First-principles data

r²SCAN-D4//ωB97X-D3(BJ) predicts that the reactant complex of the gas-phase protolysis Pt(MeCp)(CH3)2Cl + HCl → Pt(MeCp)(CH3)Cl2 + CH4 (singlet) (remark: not checked against measurements) has an enthalpy at 298 K relative to the separated reactants of -35.5 kJ/mol.

r²SCAN with HSE06 band edges predicts that interstitial Co in MgZnO2 (space group Pmc21) (an ordered alloy, in the growth that favours it most, with chemical potentials relative to the elements of 0 eV for Co) (remark: a lower state may be missing; not checked against measurements) has a formation energy with Fermi level at valence band top (charge +1) of 0.58 eV and a formation energy with Fermi level at valence band top (charge 0) of 4.32 eV.

ωB97X-D3(BJ) gives the activated complex through which ReCl<sub>5</sub> and SiH(CH<sub>3</sub>)<sub>3</sub> exchange ligands in the gas phase to form ReHCl<sub>4</sub> and SiCl(CH<sub>3</sub>)<sub>3</sub> (S = 1 pathway) a magnitude of the imaginary frequency of 158 cm-1, a Re-Si distance (additional bond between the two reactants) of 3.13 Å, a Re-Si Mayer bond order (additional bond between the two reactants) of 0.19, a total Hirshfeld charge on the first reactant's atoms of -0.21 e and a net spin population on the first reactant's atoms of 2.00.

DFT-r2SCAN gives a regular Si-N bond near the interface of Si3N4 on Si(001) (1.8 Å into the amorphous Si3N4 from interface 1, total charge 0, reaction: among the atoms of Si-N + H2O, a step that breaks Si-N and O-H and forms Si-O and N-H) (remark: one path at one site in one model; a more direct path may be much lower; not checked against measurements) an energy of the transition state relative to the neutral site alone and H2O in the gas of 1.50 eV.

r²SCAN+rVV10 gives the reaction Na-O + H2 → Na-H + H-O of one molecule with one Na-O bond in glassy Na<sub>2</sub>Si<sub>2</sub>O<sub>5</sub> (at one 2.41 Å bond picked for a low transition state, with the attacked Na bonded to 4 O, and the leaving O to 1 Si and 4 Na at angles of 76°, 89°, 112° and 137° to the bond) (remark: barely checked against measurements; a learned potential made the glass; other bonds change too; probably about 0.2 eV too low, to judge by coupled cluster on molecules; the search is unsure in glasses with a metal) a transition-state energy (relative to the free gas and the empty glass) of 1.42 eV.

ωB97X-D3(BJ) gives the transition state of the gas-phase oxidative addition Rh(acac)(cod) + N2H4 → Rh(acac)(NH2)2(cod) (singlet path; acac: acetylacetonate, cod: 1,5-cyclooctadiene) (remark: spin-contaminated) a N-N distance (breaking bond) of 2.07 Å, a N-N Mayer bond order (breaking bond) of 0.56, a Rh-N distance (shorter forming bond) of 1.96 Å, a Rh-N Mayer bond order (shorter forming bond) of 0.72, a Rh-N distance (longer forming bond) of 2.18 Å and a Rh-N Mayer bond order (longer forming bond) of 0.60.

r²SCAN+rVV10 predicts that the band of the antisymmetric N-C stretch of CH3 bonded to N (one mode per cell) at the reacting site after the step SiMe3(NMe2) → SiMe3* + NMe2* on clean InP(110) slab (1.5 nm² per periodic cell) (remark: the product may have lower forms) has a mean length of the stretching bonds of 1.445 Å and a Cartesian force constant between the bond's two atoms (along the bond) of 20.9 eV/Å².

r²SCAN+rVV10 predicts that the reaction Si-O + NH3 → Si-NH2 + H-O of one molecule with one Si-O bond in densified SiO<sub>2</sub> glass (scission of one 1.63 Å bond chosen for its low-energy product, with 4 O around the attacked silicon and 2 Si subtending 138° at the leaving oxygen) (remark: this method missed its lab check on reaction energies; the glass is a bond-switching model; other bonds change too) has a reaction energy (from the free gas and the empty glass, negative if favourable) of -0.32 eV.

DFT-r2SCAN gives an added oxygen atom in amorphous MoN (one simulation cell, energetically preferred site, four Mo atoms at 2.11, 2.12, 2.12 and 2.15 Å, ZPE neglected) (remark: not checked against measurements; a most stable site has a host atom moved to another place, and a lower one may have been missed; a learned potential made the glass) a solution energy at the most stable site (per atom, from triplet O2 gas) of -3.16 eV.

r²SCAN+rVV10 predicts that an antimony-for-zinc substitution in magnesium zinc selenide MgZnSe<sub>2</sub> (space group P-4m2) (ordered phase of the alloy) has a Bader charge of the Sb atom (defect charge +2) of 1.09 e, a Bader charge of the Sb atom (defect charge +1) of 1.03 e, a Bader charge of the Sb atom (defect charge 0) of 0.66 e and a Bader charge of the Sb atom (defect charge -1) of 0.19 e.

r²SCAN+rVV10 gives an F atom (bonded to W, and to Ta of the surface; F-W 2.02 Å, F-surface Ta 2.33 Å) of intact adsorbed WF6 on TaN(100) (cubic, clean, distorted) (adsorbate coverage of 0.65 per nm²) (remark: the thin slab distorts; the surface is metastable, as it has a lower form; a lower magnetic state wasn't used; a bond of the surface opens) a height above the adsorbate-free surface's top heavy atom of 2.0 Å.

RPBE-D3//r²SCAN+rVV10 gives HBr adsorbed on a β-Si<sub>3</sub>N<sub>4</sub>(10-10) surface terminated with 4.5 NH<sub>2</sub> nm⁻² and 4.5 NH nm⁻² (coverage 0.76 per nm², reacted: split into Br (unbound) and H (on N), 1 Br-H bond opened) (remark: not checked against measurements; other products may be lower) a reactive adsorption energy from the gas (negative if exothermic) of -1.66 eV.

DD-RSH-CAM gives Ru on Dy's site in Dy2O3 (space group Ia-3) (on the 8a site with 6 O neighbours at a mean 2.28 Å) a zero phonon line (hole capture at charge 0) of 3.73 eV, a relaxation energy (hole capture at charge 0) of 0.96 eV, a mean phonon energy (hole capture at charge 0) of 69 meV, a lower bound on the Huang Rhys factor (hole capture at charge 0) of 13.9, a classical barrier to nonradiative capture (hole capture at charge 0) of 2.01 eV and an emission peak if radiative (hole capture at charge 0) of 2.77 eV.

PBEsol (partly with r²SCAN force constants) + T-matrix and Boltzmann transport predicts that tungsten in an interstitial position in BN (space group F-43m) (neutral charge state) (remark: the same calculation in r2SCAN missed its lab check; from a small supercell, whose images affect the defect strongly) has a lattice thermal conductivity at 300 K (1e17 defects/cm³) of 854 W/(m K), a lattice thermal conductivity at 300 K (1e18 defects/cm³) of 770 W/(m K), a lattice thermal conductivity at 300 K (1e19 defects/cm³) of 480 W/(m K) and a lattice thermal conductivity at 300 K (1e20 defects/cm³) of 149 W/(m K).

HSE06 ΔSCF on r²SCAN+rVV10 geometries predicts that a surface O atom (bonded to H and 3 Y; 0.5 Å below the adsorbate-free surface's top heavy atom) beside reacted HCOOH (split into CHO2 (on Y) and H (on O)) on surface-fluorinated bixbyite Y<sub>2</sub>O<sub>3</sub>(111) (3.1 F_br/nm²) (adsorbate coverage of 0.52 per nm²) (remark: its lab check passed, but had no case like this; other products may be lower) has a core-level O 1s binding energy (from the vacuum level of the adsorbate-free surface, calibrated to one measured line) of 536.66 eV and a core-level O 1s binding-energy shift (relative to the substrate's own line) of 2.74 eV.

ωB97M-V/SMD//B3LYP-D4 predicts that H<sub>3</sub>PO<sub>4</sub>-assisted aqueous Si–N bond hydrolysis at Si(NH<sub>2</sub>)<sub>2</sub>-NH in the cyclic silicon nitride cluster model Si(NH<sub>2</sub>)<sub>2</sub>NH(SiH<sub>2</sub>NH) (3 extra explicit H2O, [etchant] = 1 M, associative pathway) (remark: this method missed its lab check) has an electronic energy of the first intermediate relative to the separated reactants (adduct) of -77.9 kJ/mol, an electronic energy of the second transition state relative to the separated reactants (H transfer) of -78.4 kJ/mol, an electronic energy of the second intermediate relative to the separated reactants (adduct) of -101.8 kJ/mol and an electronic energy of the third transition state relative to the separated reactants (H transfer) of -97.0 kJ/mol.